First-principles data

formula	space group	case	method	remark	result
ordered In₀.₇₅Ga₀.₂₅N	Cm, No. 8	-	G0W0 with spin-orbit coupling	-	calculated band gap 0.8 eV
AgPbI3	Cmc21	(010) surface	r²SCAN+rVV10	-	valence band maximum below the vacuum level 6.4 eV
(101)-oriented MnP-type rhodium monoarsenide surface	-	-	DFT-PBEsol	-	surface energy σ 1.0 J m⁻²
In₈SiO₁₄	Pmc2₁, No. 26	-	DFT-HSE06	-	calculated direct gap E_g^dir 2.57 eV; calculated band gap including spin-orbit coupling 2.57 eV
MoSc₂O₆	P4₂/mnm, No. 136	-	Boltzmann equation in r²SCAN	-	relative coherence contribution to the lattice thermal conductivity at room temperature (BTE, r2SCAN) 11.56 %; max/min LTC anisotropy at room temperature (DFT-r2SCAN + BTE) 1.04; worst-direction phonon thermal conductivity k_ph at room temperature (Boltzmann transport, r2SCAN) 6.97 W/mK; mode-averaged phonon linewidth normalized by frequency at room temperature with the r2SCAN meta-GGA 3.9 %; orientationally averaged κ_lat at room temperature from r2SCAN 7.05 W/mK
Sc6Bi5Te	C2/m	-	r²SCAN+rVV10	-	magnetization M 0.0 Bohr magnetons per atom
(110)-oriented Al₄Co₅Fe surface	P4/mmm, No. 123	-	DFT-r2SCAN	-	electron work function 4.9 eV
Ag2CdSnSeS3	Pc	-	DFT-HSE06	-	calculated band gap 1.5 eV
SnZrO₄	P2/c, No. 13	-	HSEsol	-	calculated direct gap E_g^dir 5.53 eV; crystallographic density D_x 6.38 g/cm3; decomposition energy ΔE_d (compound minus competing phases) 46 meV atom⁻¹
GaSi₂Sb	I4̄2d, No. 122	-	r²SCAN+rVV10	-	bulk elastic modulus 69 GPa
Fe₄VTi₅	R3̄m, No. 166	-	DFT-r2SCAN	the magnetic order is undecided	magnetization M 0.3 Bohr magnetons per atom
HgCd4Te5	R3m	-	Boltzmann equation in r²SCAN+rVV10	-	relative coherence contribution to the lattice thermal conductivity at room temperature (BTE, r2SCAN) 7.63 %; max/min LTC anisotropy at room temperature (DFT-r2SCAN + BTE) 1.52; worst-direction phonon thermal conductivity k_ph at room temperature (Boltzmann transport, r2SCAN) 1.02 W/mK; r2SCAN Boltzmann-equation mean phonon linewidth relative to frequency at room temperature 4.55 %; average lattice thermal conductivity at room temperature from the Boltzmann transport equation with r2SCAN 1.38 W/mK
Y₃Se₂S₂	C2/m, No. 12	-	DFT-r2SCAN	-	formation energy -2.3 eV/atom
Ca₂Ge₃O₈	C2/m, No. 12	temperature: 300	DFT-r2SCAN	-	r2SCAN-BTE phonon thermal conductivity at room temperature, maximised over all directions 10.16 W/mK; isotropic average of the lattice thermal conductivity tensor at room temperature without isotopic disorder (phonon Boltzmann equation, r2SCAN meta-GGA) 7.65 W/mK; relative weight of four-phonon processes in the scattering of heat-conducting phonons at room temperature (r2SCAN Boltzmann transport) 6.0 %; Λ_50 at room temperature (phonon BTE, r2SCAN) 41.9 nm; lattice thermal conductivity along the a axis at room temperature from the Boltzmann transport equation with r2SCAN 7.32 W/mK; b-axis κ_l at room temperature obtained by solving the BTE with the r²SCAN functional 5.99 W/mK
ordered ScMg₀.₅Hg₀.₅	Fm3̄m, No. 225	-	r²SCAN+rVV10	-	bulk elastic modulus 71 GPa
PZT 20/80	Cmm2, No. 35	-	r²SCAN+rVV10	-	formation energy -2.6 eV/atom